First-principles data

PaNiTe [P4/nmm, #129] by r2SCAN (remark: the magnetic order is undecided) → net moment 0.00 μB per atom
CsAu2Sn2 [P-3m1] by r2SCAN → net moment 0.00 μB per atom
ordered Rb0.5Na0.5AlSn0.5Si0.5 [P4/nmm, #129] by r2SCAN → net moment 0.00 μB per atom
GaNiLuGe2 [Cmmm, #65] by r2SCAN → net moment 0.00 μB per atom
ZrBeN2 [P3m1, #156] by r2SCAN → net moment 0.00 μB per atom
Y3Ga5O12 [Ia-3d] by r2SCAN → net moment 0.00 μB per atom
HfPbO4 [Cmmm, #65] by r2SCAN → net moment 0.00 μB per atom
Ni2Y2Br [P6_3/mmc, #194] by PBEsol → net moment 0.00 μB per atom